Computed values

We ran r²SCAN with HSE06 band edges on a F_O center in rhombohedral Ca3WO6 (space group R-3) (on the 18f position with (x, y, z) = (0.03, 0.19, 0.4)) (remark: further charges may be stable) and found that its ZPL energy for hole capture by the 0 charge state is 3.63 eV, its Franck–Condon shift for hole capture at charge 0 is 1.05 eV, its mean phonon energy ħω for hole capture at q = 0 is 78 meV, its lower-bound estimate of the Huang–Rhys parameter S for hole trapping in charge state 0 is 13.5, its classical NMP hole-capture barrier (initial charge state 0) is 1.58 eV and its free-to-bound emission peak (radiative hole capture, initial q = 0) is 2.58 eV.
We ran r²SCAN with HSE06 band edges on a Fe_Be center in tetragonal BeCN2 (space group I-4m2) (remark: further charges may be stable) and found that its ZPL energy for hole capture by the -1 charge state is 3.44 eV, its Franck–Condon shift for hole capture at charge -1 is 0.33 eV, its free-to-bound emission peak (radiative hole capture, initial q = -1) is 3.11 eV and its emission linewidth at 300 K for hole capture by the -1 charge state is 0.31 eV.